DFT results

vdW-DF2 run on AuNiSb10Sn8 (Cmmm) (remark: doubtful: it includes the strain energy of another functional's geometry) finished: energy relative to the composition-weighted average of AuSn4Sb5 and NiSn4Sb5 in their I4/mmm forms = 1.890 meV per atom